Computed values

Calculations on C10H8N2O4Zn (P-1, No. 2) with r2SCAN+rVV10 yield a B0 of 16 GPa. Calculations on hexagonal plutonium trihydride (P63/mmc, No. 194) with r2SCAN yield a closest H–H contact distance of 2.12 Å and a Pu–H nearest-neighbor distance of 2.17 Å. Calculations on HfNi2Si2 (I4/mmm, No. 139) with HSE06 yield a theoretical Eg of 0.00 eV. With r2SCAN, we obtain for La2AuZn4Al3 (P-4m2, No. 115) a lanthanum 5d occupation number per atom of 2.5, a DOS-weighted average of E − EF over occupied La 5d states of -2.02 eV, a lanthanum 4f occupation number per atom of 0.1, a DOS-weighted average of E − EF over occupied La 4f states of -1.54 eV, a gold 5d occupation number per atom of 9.6 and a DOS-weighted average of E − EF over occupied Au 5d states of -4.75 eV.